Relaxed structures from a DFT study of the reaction GeH4(g) + NH2* → NH(GeH3)* + H2(g) (exchange with a surface group; the two bonds swap partners) at a surface Al atom on otherwise H-covered AlN(0001)

They can include metastable forms and reference structures, such as a clean host or a free molecule. Learned potentials proposed many of the starting structures, and made any amorphous part.

A slab (Al48B3F9GeH23N49), relaxed in r2SCAN+rVV10 with the first 45 atoms held:
133
Lattice="10.7519 0 0 -5.3759 9.3114 0 0 0 27.5" pbc="T T F"
F 3.006 1.156 6
F 8.248 2.026 6
F -0.502 3.026 6
F -2.37 4.259 6
F 2.872 5.129 6
F 4.874 6.13 6
F 3.006 7.363 6
F -2.504 8.233 6
F -0.502 9.234 6
B 3.584 0 6.457
B -1.792 3.104 6.457
B 3.584 6.208 6.457
H 8.96 0 6.987
H 0.896 1.552 6.987
H 6.272 1.552 6.987
H 3.584 3.104 6.987
H 0.896 4.656 6.987
H 6.272 4.656 6.987
H -1.792 6.208 6.987
H -4.48 7.76 6.987
H 0.896 7.76 6.987
N 3.584 0 7.997
N 8.96 0 7.997
N 0.896 1.552 7.997
N 6.272 1.552 7.997
N -1.792 3.104 7.997
N 3.584 3.104 7.997
N 0.896 4.656 7.997
N 6.272 4.656 7.997
N -1.792 6.208 7.997
N 3.584 6.208 7.997
N -4.48 7.76 7.997
N 0.896 7.76 7.997
Al 1.792 0 8.585
Al 7.168 0 8.585
Al -0.896 1.552 8.585
Al 4.48 1.552 8.585
Al 1.792 3.104 8.585
Al 7.168 3.104 8.585
Al -0.896 4.656 8.585
Al 4.48 4.656 8.585
Al -3.584 6.208 8.585
Al 1.792 6.208 8.585
Al -0.896 7.76 8.585
Al 4.48 7.76 8.585
N 7.171 0 10.47
N 9.859 1.539 10.474
N 4.482 1.553 10.475
N 1.787 3.103 10.459
N 7.165 3.094 10.466
N -0.896 4.661 10.471
N 4.485 4.65 10.469
N -3.582 6.217 10.455
N 1.78 6.21 10.465
N -0.892 7.763 10.48
N 4.482 7.77 10.465
N -3.586 9.31 10.485
Al 3.585 0.004 11.104
Al 6.269 1.549 11.098
Al 0.892 1.551 11.094
Al 3.58 3.101 11.077
Al 8.963 3.096 11.076
Al 0.895 4.66 11.089
Al 6.287 4.655 11.065
Al -1.79 6.212 11.085
Al 3.579 6.218 11.065
Al 0.899 7.759 11.1
Al 6.26 7.76 11.099
Al 3.587 9.305 11.113
N 3.574 3.107 12.946
N 6.311 4.658 12.921
N 3.574 6.214 12.942
N 3.585 0.013 13.036
N 0.892 1.555 12.971
N 6.262 1.55 12.983
N -1.785 3.089 12.97
N 0.894 4.658 12.962
N -1.788 6.217 12.957
N 0.903 7.761 12.977
N 6.249 7.754 12.98
N 3.583 9.296 13
Al 4.511 4.666 13.479
Al 7.165 0 13.629
Al 9.862 1.531 13.6
Al 4.484 1.607 13.605
Al 1.786 3.111 13.591
Al 7.167 3.103 13.567
Al -0.897 4.663 13.562
Al -3.578 6.212 13.588
Al 1.794 6.203 13.598
Al -0.874 7.737 13.585
Al 4.461 7.731 13.65
Al -3.628 9.306 13.58
N 4.577 4.651 15.294
N -0.922 4.661 15.436
N -3.567 6.22 15.446
N 7.151 0.01 15.493
N -0.88 1.531 15.495
N 1.787 3.122 15.462
N 7.182 3.086 15.451
N 1.779 6.188 15.478
N -0.889 7.769 15.487
N -3.615 9.301 15.474
N 4.434 1.63 15.56
N 4.436 7.68 15.561
Al 3.565 0.016 15.739
Al -1.784 3.095 15.901
Al 6.306 4.665 16.042
Al 3.552 3.295 16.064
Al 0.848 4.654 16.12
Al 3.562 6.038 16.062
Al -1.81 6.208 16.145
Al 0.918 1.568 16.155
Al 6.279 1.559 16.173
Al 6.259 7.719 16.175
Al 0.919 7.758 16.166
Al 3.563 9.282 16.183
N 3.404 4.656 17.53
H 6.2 4.635 17.642
H 1.049 1.598 17.746
H -1.807 3.152 17.706
H 0.689 4.581 17.704
H -1.804 6.165 17.733
H 8.94 0.049 17.772
H 6.243 1.626 17.765
H -4.424 7.741 17.762
H 0.931 7.729 17.756
H 4.275 4.66 18.064
H 2.631 4.659 18.192
Ge -1.804 3.142 19.287
H 9.638 1.842 19.63
H 7.478 3.185 19.638
H -1.035 4.389 19.653

A slab (Al48B3F9GeH21N49), relaxed in r2SCAN+rVV10 with the first 45 atoms held:
131
Lattice="10.7519 0 0 -5.3759 9.3114 0 0 0 27.5" pbc="T T F"
F 3.006 1.156 6
F 8.248 2.026 6
F -0.502 3.026 6
F -2.37 4.259 6
F 2.872 5.129 6
F 4.874 6.13 6
F 3.006 7.363 6
F -2.504 8.233 6
F -0.502 9.234 6
B 3.584 0 6.457
B -1.792 3.104 6.457
B 3.584 6.208 6.457
H 8.96 0 6.987
H 0.896 1.552 6.987
H 6.272 1.552 6.987
H 3.584 3.104 6.987
H 0.896 4.656 6.987
H 6.272 4.656 6.987
H -1.792 6.208 6.987
H -4.48 7.76 6.987
H 0.896 7.76 6.987
N 3.584 0 7.997
N 8.96 0 7.997
N 0.896 1.552 7.997
N 6.272 1.552 7.997
N -1.792 3.104 7.997
N 3.584 3.104 7.997
N 0.896 4.656 7.997
N 6.272 4.656 7.997
N -1.792 6.208 7.997
N 3.584 6.208 7.997
N -4.48 7.76 7.997
N 0.896 7.76 7.997
Al 1.792 0 8.585
Al 7.168 0 8.585
Al -0.896 1.552 8.585
Al 4.48 1.552 8.585
Al 1.792 3.104 8.585
Al 7.168 3.104 8.585
Al -0.896 4.656 8.585
Al 4.48 4.656 8.585
Al -3.584 6.208 8.585
Al 1.792 6.208 8.585
Al -0.896 7.76 8.585
Al 4.48 7.76 8.585
N 1.789 -0.001 10.476
N 7.168 -0.001 10.462
N 9.858 1.546 10.474
N 4.481 1.556 10.475
N 1.793 3.104 10.461
N 7.163 3.102 10.475
N -0.893 4.659 10.474
N 4.483 4.651 10.468
N -3.585 6.208 10.459
N 1.786 6.208 10.467
N -0.892 7.758 10.476
N 4.482 7.766 10.468
Al 3.586 0.002 11.093
Al 6.27 1.549 11.091
Al 0.897 1.552 11.087
Al -1.791 3.102 11.085
Al 3.585 3.106 11.092
Al 0.899 4.659 11.09
Al 6.27 4.656 11.088
Al -1.793 6.21 11.084
Al 3.583 6.209 11.079
Al 0.9 7.757 11.095
Al 6.267 7.759 11.09
Al 3.584 9.308 11.093
N 3.587 0.004 13.01
N 6.268 1.546 12.967
N 0.897 1.552 12.96
N -1.791 3.1 12.995
N 3.583 3.11 12.967
N 0.902 4.658 12.963
N 6.272 4.66 12.959
N -1.794 6.212 12.955
N 3.583 6.209 12.969
N 0.904 7.756 12.97
N 6.266 7.756 12.962
N 3.581 9.306 12.968
Al 9.869 1.522 13.573
Al 4.491 1.585 13.59
Al 1.79 3.105 13.602
Al 7.139 3.103 13.564
Al -0.882 4.681 13.562
Al 4.484 4.658 13.583
Al -3.584 6.21 13.6
Al 1.792 6.205 13.601
Al -0.876 7.735 13.577
Al 4.479 7.76 13.597
Al -3.615 9.307 13.572
Al 1.792 9.308 13.617
N -0.9 4.669 15.448
N 7.164 0 15.473
N -0.887 1.542 15.472
N 4.473 1.578 15.503
N 1.788 3.1 15.456
N 7.16 3.095 15.453
N 4.494 4.659 15.458
N -3.579 6.212 15.453
N 1.793 6.198 15.486
N -0.888 7.752 15.471
N 4.478 7.759 15.477
N -3.597 9.308 15.466
Al 3.582 0 15.739
Al -1.791 3.105 15.726
Al 3.589 6.203 15.975
Al 0.909 1.566 16.149
Al 3.564 3.15 16.143
Al 6.29 4.67 16.122
Al 6.287 1.537 16.18
Al 0.893 4.639 16.152
Al -1.813 6.208 16.163
Al 6.272 7.737 16.16
Al 0.911 7.766 16.171
Al 3.567 9.302 16.168
H 0.971 1.567 17.738
H 0.754 4.633 17.731
H 6.301 4.636 17.702
H -1.803 6.204 17.744
H 3.621 6.171 17.743
H -4.47 7.743 17.745
H 8.971 0.006 17.752
H 6.304 1.567 17.761
H 0.896 7.761 17.755
N 3.43 3.4 17.946
H 2.6 2.945 18.323
Ge 3.636 4.94 18.856
H 4.983 5.212 19.487
H 2.426 5.29 19.704

A slab (Al48B3F9GeH23N49), relaxed in r2SCAN+rVV10 with the first 45 atoms held:
133
Lattice="10.7519 0 0 -5.3759 9.3114 0 0 0 27.5" pbc="T T F"
F 3.006 1.156 6
F 8.248 2.026 6
F -0.502 3.026 6
F -2.37 4.259 6
F 2.872 5.129 6
F 4.874 6.13 6
F 3.006 7.363 6
F -2.504 8.233 6
F -0.502 9.234 6
B 3.584 0 6.457
B -1.792 3.104 6.457
B 3.584 6.208 6.457
H 8.96 0 6.987
H 0.896 1.552 6.987
H 6.272 1.552 6.987
H 3.584 3.104 6.987
H 0.896 4.656 6.987
H 6.272 4.656 6.987
H -1.792 6.208 6.987
H -4.48 7.76 6.987
H 0.896 7.76 6.987
N 3.584 0 7.997
N 8.96 0 7.997
N 0.896 1.552 7.997
N 6.272 1.552 7.997
N -1.792 3.104 7.997
N 3.584 3.104 7.997
N 0.896 4.656 7.997
N 6.272 4.656 7.997
N -1.792 6.208 7.997
N 3.584 6.208 7.997
N -4.48 7.76 7.997
N 0.896 7.76 7.997
Al 1.792 0 8.585
Al 7.168 0 8.585
Al -0.896 1.552 8.585
Al 4.48 1.552 8.585
Al 1.792 3.104 8.585
Al 7.168 3.104 8.585
Al -0.896 4.656 8.585
Al 4.48 4.656 8.585
Al -3.584 6.208 8.585
Al 1.792 6.208 8.585
Al -0.896 7.76 8.585
Al 4.48 7.76 8.585
N 7.171 0 10.47
N 9.859 1.539 10.474
N 4.482 1.553 10.475
N 1.787 3.103 10.459
N 7.165 3.094 10.466
N -0.896 4.661 10.471
N 4.485 4.651 10.469
N -3.582 6.217 10.455
N 1.78 6.21 10.465
N -0.892 7.763 10.48
N 4.482 7.77 10.465
N -3.586 9.31 10.485
Al 3.585 0.004 11.104
Al 6.269 1.549 11.098
Al 0.892 1.551 11.094
Al 3.58 3.101 11.077
Al 8.963 3.096 11.076
Al 0.895 4.66 11.089
Al 6.287 4.655 11.065
Al -1.79 6.212 11.085
Al 3.579 6.218 11.065
Al 0.899 7.759 11.1
Al 6.26 7.76 11.099
Al 3.587 9.305 11.113
N 3.574 3.107 12.946
N 6.311 4.658 12.921
N 3.574 6.214 12.942
N 3.585 0.013 13.036
N 0.892 1.555 12.971
N 6.262 1.55 12.983
N -1.785 3.089 12.97
N 0.894 4.658 12.962
N -1.788 6.217 12.957
N 0.903 7.761 12.977
N 6.249 7.754 12.98
N 3.583 9.296 13
Al 4.511 4.666 13.479
Al 7.165 0 13.629
Al 9.862 1.532 13.6
Al 4.484 1.607 13.605
Al 1.786 3.111 13.591
Al 7.167 3.103 13.567
Al -0.897 4.663 13.562
Al -3.578 6.212 13.588
Al 1.794 6.203 13.598
Al -0.874 7.737 13.585
Al 4.461 7.731 13.65
Al -3.628 9.306 13.58
N 4.577 4.651 15.294
N -0.922 4.661 15.436
N -3.567 6.22 15.446
N 7.151 0.01 15.493
N -0.879 1.531 15.495
N 1.786 3.122 15.462
N 7.182 3.086 15.451
N 1.779 6.188 15.478
N -0.889 7.77 15.487
N -3.615 9.301 15.474
N 4.434 1.63 15.56
N 4.436 7.68 15.561
Al 3.565 0.016 15.739
Al -1.784 3.095 15.901
Al 6.306 4.665 16.042
Al 3.552 3.295 16.064
Al 0.848 4.654 16.12
Al 3.562 6.038 16.062
Al -1.81 6.208 16.145
Al 0.918 1.568 16.155
Al 6.279 1.559 16.173
Al 6.259 7.719 16.175
Al 0.919 7.758 16.166
Al 3.563 9.282 16.184
N 3.403 4.656 17.53
H 6.2 4.635 17.642
H 1.05 1.597 17.746
H -1.804 3.152 17.706
H 0.689 4.581 17.704
H -1.805 6.165 17.733
H 8.94 0.049 17.772
H 6.242 1.626 17.765
H -4.424 7.741 17.762
H 0.931 7.73 17.757
H 4.275 4.66 18.064
H 2.631 4.659 18.192
Ge -1.802 3.14 19.287
H 9.647 1.845 19.63
H 7.48 3.174 19.638
H -1.042 4.393 19.654

A slab (Al48B3F9GeH21N49), relaxed in r2SCAN+rVV10 with the first 45 atoms held:
131
Lattice="10.7519 0 0 -5.3759 9.3114 0 0 0 27.5" pbc="T T F"
F 3.006 1.156 6
F 8.248 2.026 6
F -0.502 3.026 6
F -2.37 4.259 6
F 2.872 5.129 6
F 4.874 6.13 6
F 3.006 7.363 6
F -2.504 8.233 6
F -0.502 9.234 6
B 3.584 0 6.457
B -1.792 3.104 6.457
B 3.584 6.208 6.457
H 8.96 0 6.987
H 0.896 1.552 6.987
H 6.272 1.552 6.987
H 3.584 3.104 6.987
H 0.896 4.656 6.987
H 6.272 4.656 6.987
H -1.792 6.208 6.987
H -4.48 7.76 6.987
H 0.896 7.76 6.987
N 3.584 0 7.997
N 8.96 0 7.997
N 0.896 1.552 7.997
N 6.272 1.552 7.997
N -1.792 3.104 7.997
N 3.584 3.104 7.997
N 0.896 4.656 7.997
N 6.272 4.656 7.997
N -1.792 6.208 7.997
N 3.584 6.208 7.997
N -4.48 7.76 7.997
N 0.896 7.76 7.997
Al 1.792 0 8.585
Al 7.168 0 8.585
Al -0.896 1.552 8.585
Al 4.48 1.552 8.585
Al 1.792 3.104 8.585
Al 7.168 3.104 8.585
Al -0.896 4.656 8.585
Al 4.48 4.656 8.585
Al -3.584 6.208 8.585
Al 1.792 6.208 8.585
Al -0.896 7.76 8.585
Al 4.48 7.76 8.585
N 7.171 0 10.469
N 9.859 1.539 10.478
N 4.482 1.553 10.473
N 1.788 3.103 10.458
N 7.166 3.093 10.47
N -0.897 4.659 10.475
N 4.484 4.65 10.467
N -3.583 6.217 10.455
N 1.78 6.21 10.464
N -0.891 7.764 10.477
N 4.482 7.769 10.464
N -3.586 9.31 10.483
Al 3.586 0.005 11.104
Al 6.266 1.546 11.098
Al 0.896 1.551 11.092
Al 3.582 3.1 11.079
Al 8.963 3.095 11.083
Al 0.899 4.66 11.088
Al 6.284 4.657 11.063
Al -1.791 6.216 11.081
Al 3.579 6.217 11.066
Al 0.899 7.759 11.102
Al 6.259 7.761 11.101
Al 3.586 9.301 11.113
N 3.575 3.106 12.946
N 6.306 4.661 12.919
N 3.575 6.214 12.942
N 3.586 0.015 13.031
N 6.256 1.546 12.982
N 0.899 1.554 12.968
N 8.967 3.087 12.994
N 0.899 4.659 12.959
N -1.79 6.225 12.95
N 0.903 7.761 12.978
N 6.247 7.756 12.98
N 3.583 9.291 13
Al -0.889 4.683 13.542
Al 4.504 4.667 13.488
Al 9.875 1.511 13.588
Al 4.479 1.607 13.617
Al 1.791 3.111 13.597
Al 7.145 3.102 13.553
Al -3.58 6.215 13.587
Al 1.798 6.206 13.603
Al -0.875 7.744 13.59
Al -3.622 9.304 13.583
Al 1.789 9.31 13.635
Al 4.46 7.725 13.66
N 4.574 4.652 15.3
N 7.174 3.084 15.443
N -0.926 4.671 15.421
N -3.567 6.221 15.439
N 7.154 0.012 15.497
N -0.871 1.527 15.495
N 1.789 3.125 15.463
N 1.778 6.187 15.479
N -0.89 7.773 15.488
N -3.613 9.302 15.472
N 4.432 1.633 15.573
N 4.434 7.675 15.571
Al -1.783 3.093 15.719
Al 3.564 0.018 15.763
Al 6.302 4.67 16.044
Al 3.557 3.308 16.103
Al 0.842 4.653 16.109
Al 3.563 6.026 16.097
Al 0.932 1.57 16.167
Al 6.279 1.556 16.19
Al -1.817 6.215 16.156
Al 6.261 7.719 16.177
Al 0.919 7.757 16.171
Al 3.562 9.276 16.202
H 6.229 4.628 17.627
N 3.321 4.661 17.554
H 0.639 4.571 17.691
H -1.798 6.171 17.737
H 8.957 0.051 17.785
H 1.095 1.589 17.75
H 6.25 1.629 17.775
H -4.405 7.742 17.76
H 0.942 7.725 17.758
H 2.343 4.654 17.883
Ge 4.183 4.71 19.268
H 5.012 5.975 19.365
H 4.988 3.437 19.452
H 2.997 4.751 20.23
